According to r2SCAN+rVV10 on r2SCAN geometries, cleavage along a (111) plane decorated with H interstitials in CoSi₂ [Fm3̄m] (fluorite prototype, 2.05 H/nm² or 1 per 4 primitive cells in the plane, uncharged cell, cleavage between planes with d = 1.53 Å, Si outermost on both fracture surfaces) (remark: not checked against measurements; the guest affects this cut only indirectly) has a change in rigid work of separation per H atom relative to the pure crystal of -0.13 eV, an ideal cleavage strength (rigid separation, estimated at the opening where the r2SCAN stress peaks) of 31.5 GPa and a relative change in peak traction compared with the pure crystal, estimated at the r2SCAN peak opening of -1.1 %.
At the GGA-PBEsol level, the band of the symmetric C-H stretch of CH3 bonded to C (3 modes per cell) at the reacting site after the step O-H* + Hf(OEt)4 → O-Hf(OEt)3* + EtOH on hydroxylated (101) face of α-cristobalite SiO₂ with 4.9 OH nm⁻² present as single silanols (slab model with a cell area of 1.6 nm²) (remark: such values missed their lab check in r2SCAN+rVV10; the product may have lower forms) shows a harmonic band position averaged over modes with intensities as weights of 2950 cm⁻¹.
According to r²SCAN, a freestanding (101) thin film (t = 1.66 nm) of IrSi [Pnma] (24 atomic layers thick, Ir surface and Si subsurface layers 0.21 Å apart on each side before relaxation, [010] transport at 300 K, resolved by projection onto atom-centered spheres) (remark: magnetic here, unlike the bulk, perhaps spuriously; functionals differ widely on its moments) has a ballistic conductance projected onto layer 7 from the top (Ir), normalised to the total of 11.5 %, a ballistic conductance projected onto layer 8 from the top (Si), normalised to the total of 0.6 %, a ballistic conductance projected onto layer 9 from the top (Si), normalised to the total of 0.5 %, a ballistic conductance projected onto layer 10 from the top (Si), normalised to the total of 0.4 %, a ballistic conductance projected onto layer 11 from the top (Si), normalised to the total of 0.4 % and a ballistic conductance projected onto layer 12 from the top (Ir), normalised to the total of 10.7 %.
At the r2SCAN on HSE06 geometries level, Bi on Si's site next to Pt on Si's site in diamond cubic Si [Fd-3m] (charge 0, spin 1/2, about Cs symmetry, nucleus: Si with 3 Si at 2.32 to 2.35 Å and 1 Pt at 2.33 Å, 2.33 Å from the atom with the most spin) (remark: the ground state is unsure) shows a spin density integrated over the atom's Voronoi cell of 0.059 electrons.
At the GGA-PBEsol level, B randomly substituted for Al in NiAl [Pm3̄m] (defect-to-lattice-site ratio 2.8:100, corresponding to 6% of the aluminum positions) (remark: many defects may have changed form on relaxing) shows a d_min(B–B) of 3.24 Å, a minimum interatomic distance r_min for B-Al pairs of 2.43 Å, a minimum interatomic distance r_min for B-Ni pairs of 2.00 Å, a d_min(Al–Al) of 2.69 Å, a minimum interatomic distance r_min for Al-Ni pairs of 2.29 Å and a d_min(Ni–Ni) of 2.48 Å.
According to r2SCAN molecular dynamics, the O recoil in InGaZnO₄ (layered, ordered Ga/Zn sites, lattice constants b < a < c, 1 Ga + 3 In neighbours, 182 atoms, T = 0 K, PKA direction [-0.05 1 0.05], 39° from the nearest bond direction, impact parameter 0.5 Å on the O atom 3.3 Å along the path, single run with E_PKA = 15.7 eV) (remark: may be off, as a trajectory didn't conserve energy well; may depend on the k-points and the cell's size) has a ΔE_pot at 27.9 fs (relative to the pristine crystal) of 9.45 eV, a ΔE_pot at 41.22 fs (relative to the pristine crystal) of 11.22 eV, a ΔE_pot at 64.1 fs (relative to the pristine crystal) of 9.47 eV, a ΔE_pot at 94.28 fs (relative to the pristine crystal) of 11.50 eV, a ΔE_pot at 139.28 fs (relative to the pristine crystal) of 10.57 eV and a ΔE_pot at 209.83 fs (relative to the pristine crystal) of 9.99 eV.
According to RPBE on r2SCAN geometries, Inᵢ in Ta₄N₅ [I4/m] (remark: not checked against measurements; it pushes an atom of Ta off its site) has an In defect formation energy (reference: elemental bulk In) of 5.10 eV.
At the harmonic transition-state theory on r2SCAN+rVV10//rev-vdW-DF2 level, the reaction Mo(CH3NCH2)(N(CH3)2)3* → Mo(N(CH3)2)3* + CH3NCH2* on Si-terminated Mo5Si3(110) (remark: the same calculation in rev-vdW-DF2 missed its lab check on barriers; further bonds break past the saddle) shows a base-10 logarithm of the forward reaction rate constant in s⁻¹ at 200 °C of -0.1, a base-10 logarithm of the forward reaction rate constant in s⁻¹ at 300 °C of 2.2, a base-10 logarithm of the forward reaction rate constant in s⁻¹ at 400 °C of 3.8 and a base-10 logarithm of the per-site reverse rate constant in s⁻¹ at 300 °C and unit coverages of -11.1.
According to PBEsol on HSE06 geometries, the (Ca_Al + C_N) complex in wurtzite AlN (charge -1, spin 1/2, about C3v symmetry, nucleus: Al with 3 N at 1.89 to 1.90 Å and 1 C at 1.92 Å, 1.92 Å from the atom with the most spin, mean of 3 alike) has a ²⁷Al nuclear quadrupole coupling constant (NQCC) of -5.90 MHz and a spin density integrated over the atom's Voronoi cell of 0.009 electrons.
At the one-shot HSE06 on r2SCAN+rVV10 orbitals and geometries level, a freestanding (101)-oriented rutile GeO₂ (P42/mnm) film 6 cation layers thick (2 adsorbed HF per face in a 2×1 cell (46 Å²)) (remark: not checked against measurements) shows a surface energy per unit area (mean of both faces, relative to the crystal and free HF at 0 K) of 0.43 J/m^2, an energy relative to bulk rutile (P42/mnm) and isolated HF at 0 K of 103.7 meV per cation and a reaction energy per HF taken up by the bare film (negative if exothermic) of -1.694 eV.
At the RPBE//rev-vdW-DF2 level, the reaction AlH(CH3)2* → AlH(CH3)* + CH3* on Al-terminated γ-TiAl(110) precovered with 10.2 CH3 per nm² (1.37 nm² cell) (remark: the layer has a lower arrangement that the search missed; the surface itself rearranges; the layer rearranges into a higher form than its reference, and a lower one may exist; may include a further rebuilding of the surface; it binds differently on the clean surface; the clean surface's value is doubtful) shows a change in apparent activation energy relative to the clean surface, both measured from the gas phase of 4.43 eV.
According to r2SCAN+rVV10, the reaction Si-O + NH3 → Si-NH2 + H-O of one molecule with one Si-O bond in amorphous ZrSiO4 (at one 1.68 Å bond picked for a low product, with the attacked Si bonded to 4 O, and the leaving O to 1 Si and 2 Zr at angles of 101° and 129° to the bond) (remark: this method missed its lab check on reaction energies; a learned potential made the glass; other bonds change too; the search is unsure in glasses with a metal) has a ΔGr (T = 25 °C, pi = 1 bar for every gas) of -0.48 eV, a ΔGr (T = 400 °C, pi = 1 bar for every gas) of 0.16 eV and a ΔGr (T = 900 °C, pi = 1 bar for every gas) of 0.98 eV.
According to HSE06 (partly with r2SCAN force constants) + T-matrix and Boltzmann transport, Mg_Si in zinc-blende Ge₀.₅Si₀.₅ [F4̄3m] (ordered host lattice, charge-neutral defect, N↑ − N↓ = 2) (remark: the same calculation in r2SCAN missed its lab check; leaves out scattering by the defect's spin or reorientation; the change in the bonds probably reaches beyond the atoms calculated; rough, as its electronic state depends on the k-points; the real, disordered material conducts heat much less well) has a κ_lat(300 K) at a defect concentration of 1×10¹⁷ cm⁻³ of 132 W m⁻¹ K⁻¹, a lattice component of the thermal conductivity at 300 K with 1 × 10¹⁸ defects per cm³ of 124 W m⁻¹ K⁻¹, a 300 K lattice thermal conductivity at a defect density of 1E19 cm-3 of 91.7 W m⁻¹ K⁻¹, a κL at 300 K with 1 × 10²⁰ defects/cm³ of 42.7 W m⁻¹ K⁻¹ and a phononic thermal conductivity at 300 K with 1 × 10²¹ defects per cubic centimetre of 14.6 W m⁻¹ K⁻¹.
According to HSE, the (Hᵢ + V_O) complex in m-HfO₂ (on O bonded to 4 Hf at 2.20 Å on average, magnetization 0 μB per cell at charge -1 and 1 μB per cell at charge -2) (remark: such barriers missed their lab check, and real ones can be far lower) has a classical barrier for electron capture at charge state -1 (configuration-coordinate diagram) of 0.07 eV.
At the LDA on r2SCAN+rVV10 geometries level, (0001)-oriented wurtzite Al₀.₆₇Sc₀.₃₃N between short-circuited titanium-terminated TiN(111) electrodes (8 cation planes thick, ordered alloy with zigzag chains of the rarer cation, rock-salt TiN strained to fit the film, abrupt single-domain model, with 1/3 H added for each outermost cation at its top interface) (remark: not checked against measurements; the electrode is strained by up to 5.6%) shows a change in mean electron barrier of both interfaces on polarization reversal (Pup − P_down) of -0.15 eV and an energy per unit area for upward polarization relative to downward of -0.46 J/m^2.
At the B2GP-PLYP-D3(BJ)//ωB97X-D3(BJ) level, the gas-phase dissociative ionization e⁻ + AsMe2(NEt2) → AsMe(NEt2)⁺ + CH3 + 2 e⁻ (remark: not checked against measurements) shows a thermochemical reaction threshold ΔE(0 K) of 8.62 eV.